Simulation summary

Tl₂PdF₃Br (Amm2) | WC | electron band mass 0.92 m₀